Computed values

| formula | space group | system | functional | remark | result |
|---|---|---|---|---|---|
| monoclinic HfO₂ | P2₁/c | mercury substitutional on hafnium, net spin moment: 1 μB for charge -1, 0 μB for charge -2 | r2SCAN | such barriers missed their lab check, and real ones can be far lower | classical barrier for electron capture at charge state -1 (configuration-coordinate diagram) 2.06 eV |
| antipolar orthorhombic (Pbca) ZrO2 with Y on 12.5% of the cation sites and compensating vacancies on 3.12% of the O sites, with the dopants filling adjacent cation planes in turn, normal to the polar phase's b axis | - | σ = 0, Zr₂₈Y₄O₆₂ supercell | PBEsol | - | shortest axis of the pseudocubic unit cell 5.079 Å; intermediate pseudocubic lattice parameter 5.118 Å; long-axis lattice parameter of the pseudocubic cell 5.239 Å |
| two-atom system of uncharged N and Tc in free space | - | nitrogen projectile, technetium target at rest, energies in the laboratory system, classical scattering by the repulsive branch of the lowest state identified | scalar-relativistic r²SCAN | not checked against measurements | Sn at 114 eV 59.7 eV Å²; Sn at 343 eV 113 eV Å²; Sn at 1143 eV 186 eV Å²; Sn at 3429 eV 249 eV Å² |
| gas-phase reaction Zr(NH2)3(NMe2) → Zr(NH2)2(NMe2) + NH2 | - | - | ωB97M(2)//PBE0-D3(BJ) | not checked against measurements | DH_298 (bond dissociation enthalpy) 414.5 kJ mol⁻¹ |